{"formula": "cubic tantalum monoboride (TaB)", "sg": "Fm-3m, cubic", "xc": "GGA-PBEsol", "D(E) averaged from about 0.4 eV below to about 0.4 eV above EF [states/eV per atom]": 0.201}
{"formula": "CoAuF6", "case": "nanosheet", "xc": "BEEF-vdW", "largest on-site spin moment [μB]": 2.988}
{"formula": "tetragonal PdRhTi4", "sg": "P4/mmm, tetragonal", "xc": "LDA", "D(E) averaged from about 0.2 eV below to about 0.2 eV above EF [states/eV per atom]": 0.710}
{"formula": "full-Heusler InCu2Mn(110)", "case": "8.6-Å-thick slab", "xc": "PBEsol+SOC", "D(E) averaged from about 0.2 eV below to about 0.2 eV above EF [states/eV per atom]": 0.519, "largest on-site spin moment [μB]": 3.986, "largest absolute orbital contribution to an atom's magnetic moment [μB]": 0.012}